Simulation summary

- orthorhombic Ga2BAsSb2 (Imm2, No. 44): PBE calculated band gap 0.00 eV